First-principles data

| crystal | space group | functional | hydrogen 1s occupation number per atom | centroid of the occupied H 1s PDOS (EF = 0) [eV] |
|---|---|---|---|---|
| PtEuH6 | R-3m | r2SCAN | 1.1 | -5.62 |